First-principles data

Al2GaIn3P2As4 (space group P1) was studied in r²SCAN+SOC (remark: doubtful: it includes the strain energy of another functional's geometry), where its alloy formation enthalpy from the Cm parent compounds Ga2AlPAs2 and In2AlPAs2 equals 4.858 meV atom⁻¹.